First-principles data

| formula | space group | case | functional | remark | result |
|---|---|---|---|---|---|
| gas-phase dissociation GeMe(NMe2) → Ge(NMe2) + CH3 | - | - | CCSD(T)//ωB97X-D3(BJ) | not checked against measurements | bond cleavage energy at 0 K 2.72 eV |
| LuRuB2 (lutetium ruthenium boride) | Pnma, orthorhombic | crystal structure from r2SCAN, cell edges b, a, c in order of increasing length | r²SCAN+SOC + Boltzmann transport with a constant mean free path | not checked against measurements | Δρ_⊥/ρ_0 (orbital, averaged over three axes, Bλ = 100 T·nm) 2.8 %; Δρ_⊥/ρ_0 (orbital, averaged over three axes, Bλ = 1000 T·nm) 72 %; orbital LMR at B × MFP = 100 T nm (mean of three axes) 0.96 %; orbital LMR at B × MFP = 1000 T nm (mean of three axes) 15 % |
| In-substituted GaN in the layered hexagonal phase, kept flat, with In at 33.3% cation-site occupancy | - | relaxed lattice parameters and positions (zero stress), one Ga32In16N48 SQS, no configurational averaging | r²SCAN+rVV10 | not checked against measurements | energy relative to the wurtzite-type (B4) structure 419.7 meV per formula unit |
| surface reaction Ru(CH2CHCH2)2_ads → Ru(CH2CHCH2)(CH2CHCH)_ads + H_ads on single-crystal Ru(0001) | - | - | r²SCAN+rVV10//rev-vdW-DF2 | this method puts whole depositions too far uphill | ΔE_r (each adsorbed species calculated separately) -0.58 eV |
| neutral Si atom interacting with a neutral Nb atom in vacuum | - | lowest electronic state found, unrestricted calculation | scalar-relativistic r²SCAN | - | 2M_S at R = 1.8 Å 3; 2M_S at R = 2 Å 3 |
| Si(100)-(2×1), with one H on each dimer atom | - | F atom (bonded to Ta; F-Ta 1.87 Å; one of 4 alike) of intact adsorbed TaF5, coverage 0.85 per nm² | HSE06 ΔSCF on r²SCAN+rVV10 geometries | its lab check passed, but had no case like this; less sure, as electrons probably drifted into a level that the hole pulls down | F 1s XPS binding energy referred to the vacuum level of the surface before adsorption and calibrated to a single measured peak 690.60 eV |
| P21/c monoclinic phase of ZrO2 with La dopants at 12.5% of cation sites and charge-neutralizing O vacancies at 3.12% of sites | - | film constrained in plane to the (001) net of the polar phase, biaxially strained by 0%, own lowest-energy orientation, alloy modeled by one Zr28La4O62 SQS | r²SCAN+rVV10 | - | volume per cation 36.10 Å3; average in-plane stress (positive = tensile, negative = compressive) -2.1 GPa |
| wurtzite Zn0.67Mg0.33O with uncompensated vacancies on 2.08% of the O sites | - | stress-free, one quasi-random Zn32Mg16O47 cell, single domain | r²SCAN+rVV10 | not checked against measurements | elastic stiffness coefficient c11 (Voigt notation) 201 GPa; elastic stiffness coefficient c12 (Voigt notation) 116 GPa; elastic stiffness coefficient c13 (Voigt notation) 104 GPa; elastic stiffness coefficient c33 (Voigt notation) 191 GPa; elastic stiffness coefficient c44 (Voigt notation) 43 GPa |
| V_O + N near the interface of a-Al2O3 on bixbyite In2O3(001) | - | within non-crystalline Al2O3, 0.1 Å from interface no. 1 | r2SCAN meta-GGA | one site in one model; shallow levels aren't counted; includes a wider rearrangement of the stack | stable charge state with the Fermi level at the valence band maximum of bixbyite In2O3 3 e; stable defect charge at E_F − E_VBM = E_g in bixbyite In2O3 -1 e |
| interstitial H in a-InGaZnO4 cooled at a rate of 3 K ps⁻¹ | - | sample-averaged value | HSE06 (relaxed in HSE06) + transition-state theory with r²SCAN prefactors | a learned potential made the glass; the activation energy is too high, to judge by measurements | Arrhenius E_a of defect diffusivity D, charge +1, 100–400 °C 1.23 eV |
| gas-phase reaction SiH3Me → SiH2Me + H | - | - | a collision-limit estimate on CCSD(T)//PBE0-D3(BJ) | not checked against measurements | log10 of the upper-bound first-order rate constant (s⁻¹) in the high-pressure limit at 200 °C -25.5; log10 of the upper-bound first-order rate constant (s⁻¹) in the high-pressure limit at 300 °C -18.0; log10 of the upper-bound first-order rate constant (s⁻¹) in the high-pressure limit at 400 °C -12.7 |
| reaction vtms* → Si(CH3)2(CHCH2)* + CH3* on Al-terminated θ-CuAl2(001) | - | vtms: vinyltrimethylsilane, SiC5H12 | RPBE//rev-vdW-DF2 | not checked against measurements | ΔE_r (each adsorbed species calculated separately) 0.20 eV |
| gas-phase ion-pair formation e⁻ + GeH2(iBu) → GeH2⁻ + iBu⁺ (rearranged) + e⁻ | - | - | CCSD(T)//ωB97X-D3(BJ) | not checked against measurements | minimum energy thermochemically required for the reaction at 0 K 7.60 eV |
| AlN (aluminum nitride) | - | yttrium incorporated on the aluminum sublattice paired with an aluminum vacancy defect, N↑ − N↓ equivalent to 1 μB at q = -2 and 0 μB at q = -3, higher-lying local minimum at q = -3 | HSE06 hybrid DFT | the carrier changes its orbital on the way; from an extrapolated curve; such barriers missed their lab check, and real ones can be far lower | classical hole capture barrier at charge -3 from the configuration coordinate diagram 1.05 eV |
| R-type BN bilayer whose stacking order changes from Ab Bc to Ab Ca as one layer slides over the other | - | +2% in-plane biaxial strain, sites labeled bottom to top, uppercase for anions and lowercase for cations | optB86b-vdW | not checked against measurements; sensitive to the choice of valence shells | binding energy per area between adjacent layers 23.66 meV Å⁻²; potential energy barrier for sliding one layer over the other 4.84 meV per unit cell; barrier height per unit area along the sliding path 0.852 meV Å⁻²; interlayer shear strength 287 MPa |
| gas-phase dissociation GeMe3(StBu)⁺ → GeMe3 + StBu⁺ (rearranged) | - | - | ωB97M-V//ωB97X-D3(BJ) | not checked against measurements | energy of dissociation at 0 K 1.72 eV |